Simulation summary

crystal; system; functional; remark; final-state partial charge on C from Bader analysis, including the charge of the core hole [e]; increase in the adsorbate's Bader electron population with the core hole (an overestimate of the charge transfer)
pristine copper (100) substrate; "C atom (in CH3In; bonded to 3 H and In) of reacted InMe3 (split into CH3In (on Cu) and 2 × CH3 (on Cu)), coverage = 0.99/nm2"; r2SCAN on r2SCAN+rVV10 geometries; "other products may be lower; a charge-transfer final state, so the main line may lie higher"; -1.20; 0.86